Simulation summary

Crystal  Symmetry  Method  Result
C14H13NO6Zn  P-1  r2SCAN + SOC  valence spin splitting 0.00 meV; valence spin splitting coefficient α 0.00 eV Å; conduction spin splitting 0.00 meV; conduction spin splitting coefficient α 0.00 eV Å
C10H16N6O4S  P-1  r2SCAN + SOC  valence spin splitting 0.00 meV; valence spin splitting coefficient α 0.00 eV Å; conduction spin splitting 0.00 meV; conduction spin splitting coefficient α 0.00 eV Å
Bi1 Pd5 Se2  I4/mmm  r2SCAN+rVV10  volume 18.9 Å³/atom
MAX-phase Ti2GeC  -  r2SCAN  mean Bader charge (Ti) 1.54 e; mean Bader charge (Ge) -1.03 e; mean Bader charge (C) -2.04 e
Cu2 Ni1 S4 Sn1  P1  r2SCAN  energy of formation -0.44 eV/atom
La1 Si8 Sr3  P-4m2  r2SCAN  absorption of a small sphere in water (400 to 700 nm) 20 μm²/μm³; absorption of a small sphere in water (700 to 1350 nm) 5.8 μm²/μm³
Ga1 Ge1 Pt1 Sc1  C2/m  r2SCAN  colour CIELAB (L*) 78; colour CIELAB (a*) 0.00; colour CIELAB (b*) 1; colour CIELAB (C*) 1
C2 Dy1 Ni1  Amm2  r2SCAN  interband ε2 (3 eV) 9.0; interband ε2 (5 eV) 5.4
Ag1 Fe1 O2  C2/c  r2SCAN+U  elastic constant (C11) 291 GPa; elastic constant (C12) 97.3 GPa; elastic constant (C13) 109 GPa; elastic constant (C22) 238 GPa; elastic constant (C23) 72.4 GPa; elastic constant (C33) 239 GPa
Au1 C4 Zr6  Cmcm  r2SCAN  resistivity times mean free path along worst axis 57.4 ×10⁻¹⁶ Ω m²
Y2PSe  R-3m  r2SCAN  mean Bader charge (Y) 1.79 e; mean Bader charge (P) -2.06 e; mean Bader charge (Se) -1.51 e
Pt4 Sn3 Sr2 Zn1  P-4m2  r2SCAN  energy of formation -0.82 eV/atom